Computed values

HSE06 gives Ge on Si's site in α-quartz SiO2 in P3221 (charge -1, spin 1/2, about C1 symmetry, nucleus: O with 1 Si at 1.59 Å and 1 Ge at 1.88 Å, 1.88 Å from the atom with the most spin, mean of 2 alike) (remark: a lower, rearranged state exists) a smallest-magnitude principal value of the ¹⁷O hyperfine tensor of -104 MHz, an intermediate-magnitude principal value of the ¹⁷O hyperfine tensor of -105 MHz, a ¹⁷O A-tensor eigenvalue of largest magnitude of -199 MHz and a core-polarisation term of the isotropic ¹⁷O HFCC of 24.6 MHz.
LAK on r2SCAN geometries gives an O atom (of a hydroxyl; neighbours Ga at 1.84 Å (which has 4 O), Zn at 2.00 Å (4 O); H at 0.982 Å; 0.98 Å from the defect) at interstitial H (charge +1; as a hydroxyl; nearest metals Ga at 2.3 Å, Zn at 2.6 Å, Zn at 2.8 Å, Ga at 3.3 Å and In at 3.5 Å) in amorphous InGaZnO4 of low density (5.24 g/cm³) (remark: such values missed their lab check; a learned potential made the glass) an electric quadrupole coupling constant C_Q of the O-17 nucleus of 7.27 MHz and an asymmetry parameter η of the electric field gradient tensor of 0.60.